First-principles data

CaIn₂(202̄3) slab (#194); r2SCAN+rVV10; E_surf 1.0 J m-2
Sc₂MoO₆(101̄1) slab (#150); r2SCAN; E_surf 1.0 J m-2
BiSc₃S₆ (#11), neutral S vacancy; r2SCAN; change in net spin moment caused by a single vacancy 0.00 μ_B
Sn₂GeSi (#122), interstitial Li atom; r2SCAN; volume change on inserting one Li atom 19.2 Å^3; Δμ_tot of the cell upon incorporation of a single Li atom 0.00 μ_B